Simulation summary

Within r²SCAN, Li3BiN2 (Cm) is found to have a net magnetic moment μ of 0.00 Bohr magnetons per atom.